First-principles data

GW (G₀W₀@r²SCAN) run on Bi2MgSe4 (space group R-3m, #166) finished: calculated smallest direct band-gap energy Eg,dir = 1.37 eV, VBM quasiparticle weight Z = 0.77, quasiparticle weight at the conduction band minimum = 0.79, calculated SOC-corrected band gap = 0.71 eV, calculated SOC-corrected minimum direct gap = 0.71 eV
r²SCAN+rVV10 run on Fr2LiYbCl6 (space group Fm-3m, #225) finished: depth of the other spin channel's band edge below the valence band maximum = 0.08 eV, energy of the other spin channel's band edge above the conduction band minimum = 5.30 eV
DFT (r2SCAN) run on Y6SbAs2S3 (space group C2/m, #12) finished: intraband plasma frequency = 3.95 eV, root-mean-square Fermi velocity = 6.63 ×10⁵ m/s, resistivity–mean free path product (ρλ) = 22.0 ×10⁻¹⁶ Ω m², plasma frequency along the direction where it is lowest = 3.52 eV, ħω_p (max) = 4.49 eV, ρ0λ along the best axis = 18.2 ×10⁻¹⁶ Ω m²
r²SCAN+U run on RbIn2NpI6 (space group R3, #146) finished: rubidium 4p occupation number per atom = 6.0, barycentre of the filled part of the Rb 4p band referenced to the valence band edge Ev = -11.01 eV, indium 5s occupation number per atom = 2.0, barycentre of the filled part of the In 5s band referenced to the valence band edge Ev = -2.92 eV, indium 5p occupation number per atom = 0.9, neptunium 6d occupation number per atom = 1.8